Computed values

When ScTaO4 (space group P2_1) is calculated with HSE, the calculated band-gap energy is 4.64 eV.